Simulation summary

According to GGA-PBEsol, neutral V_Te (next to 1 Hf and 2 Pt) in a sheet of HfPtSe2Te2 (36-site supercell, all Δμ = 0 relative to the elemental phases) has an E_form of 1.3 eV. At the SevenNet-l3i5 (machine-learned potential) level, a neutral O interstitial in Ti4CN3 in Cmmm (32-atom cell, from the pure elements) shows an E_form of 0.8 eV.